Simulation summary

According to r²SCAN+rVV10, C15 CaPt2 [No. 227] has a shear modulus of 69 GPa and an elastic modulus of 180 GPa.

At the DFT-r2SCAN level, CrCuS4Zr [No. 74] shows a shear modulus of 40 GPa and an elastic modulus of 104 GPa.